DFT results

Calculations on Mn₃Fe₅ (Cmmm, no. 65) with r2SCAN meta-GGA yield a volume of 12 Å³ per atom.